At the HSE06 hybrid DFT level, the Ga$_2$Ca$_2$Sr(100) surface (I4/mmm) (12.1 Å film) shows a density of states within about 0.2 eV of the Fermi level of 0.625 states/eV per atom.
At the r2SCAN+SOC level, the (110) surface of Hf3Zn2 (P4/mmm) (6.8 Å film) shows a density of states within about 0.2 eV of the Fermi level of 0.878 states/eV per atom.
At the HSE06 hybrid DFT level, the Zn$_4$CdS$_2$Te$_3$(010) surface (Cm) (6.2 Å film) shows an electron affinity of 3.3 eV.
When ScYO3 (phase not stated) is measured, the band gap is 5.8 eV (film, co-sputtered on Ge). At the HSE06 hybrid DFT level, Ba on the Y site in ScYO$_3$ (Imma) (12.5% Ba) shows a computed widest gap near the Fermi level of 3.969 eV, a computed gap between filled and empty levels of 1.445 eV, a net spin moment of the cell of 1 μB and a largest spin moment on one atom of 0.790 μB.